First-principles data

Calculations on the Zr-N pair (Zr on Cu's site and interstitial N) in Cu [Fm-3m] (108-site supercell) with PBEsol on rescaled r²SCAN geometries (remark: not checked against measurements) yield a binding energy E_b in the most energetically favorable arrangement identified (positive values indicate attraction) of 1.080 eV.
Calculations on one Na atom on free-standing pristine monolayer 1H-NbS2 with RPBE on rev-vdW-DF2 geometries (remark: the same calculation in r2SCAN+rVV10 missed its lab check) yield a binding energy at the global-minimum site with respect to the free atom, positive if bound of 2.86 eV and a transition-state energy relative to the isolated atom, for passage through the sheet of 2.70 eV.
With PBEsol on rescaled r²SCAN geometries, we obtain for the Co-O pair (Co on Al's site and interstitial O) in Al [Fm-3m, No. 225] (108-site supercell, 4.41 Å apart, sharing 1 host neighbour, O beside 4 Al) (remark: not checked against measurements; takes r2SCAN's k-mesh correction, which is too large for this functional; too high if the lone guest has a lower state with a moment; may not be converged with the k-mesh) a pair binding energy (positive when binding is favorable) of 0.050 eV.
With r²SCAN+rVV10, we obtain for one Co atom on free-standing monolayer 1T-HfSe2 with one Se vacancy in the upper face (remark: this method missed its lab check) a binding energy at the global-minimum site with respect to the free atom, positive if bound of 4.19 eV, a transition-state energy relative to the isolated atom, for passage through the sheet of -2.92 eV, an E_f at the lowest-energy site (μ_Co = bulk Co) of 0.71 eV, a ΔE_TS for passing through the sheet (ref. bulk Co) of 1.98 eV, an energy at the global minimum site vs. adatom on the pristine sheet of -0.89 eV and an energy relative to an adatom on the pristine sheet at the transition state for passing through of 0.38 eV.
Calculations on one Co atom on free-standing pristine monolayer 1H-WSe2 with rev-vdW-DF2 on r²SCAN+rVV10 geometries (remark: the same calculation in r2SCAN+rVV10 missed its lab check) yield a binding energy at the global-minimum site with respect to the free atom, positive if bound of 2.07 eV and a transition-state energy relative to the isolated atom, for passage through the sheet of -1.24 eV.
Calculations on one Ta atom on free-standing monolayer 1T-PtS2 with two S vacancies, one in each face and as close as they can be with HSE06+rVV10 on r²SCAN+rVV10 geometries (remark: the same calculation in r2SCAN+rVV10 missed its lab check; the empty opening is metastable; a lower state that displaces an atom of the sheet isn't counted) yield a binding energy at the global-minimum site with respect to the free atom, positive if bound of 8.56 eV.
With HSE06+rVV10 on r²SCAN+rVV10 geometries, we obtain for a single Cu atom on free-standing graphene with a divacancy co-doped by N and O alternating over its 4 rim sites (remark: the same calculation in r2SCAN+rVV10 missed its lab check) a binding energy at the global-minimum site with respect to the free atom, positive if bound of 2.55 eV, a transition-state energy relative to the isolated atom, for passage through the sheet of -2.48 eV, an energy at the global minimum site vs. adatom on the pristine sheet of -2.30 eV and an energy relative to an adatom on the pristine sheet at the transition state for passing through of -2.23 eV.
With HSE06+rVV10 on r²SCAN+rVV10 geometries, we obtain for Mo (single atom) / free-standing pristine 1L GaSe (remark: the same calculation in r2SCAN+rVV10 missed its lab check) a binding energy at the global-minimum site with respect to the free atom, positive if bound of 3.00 eV.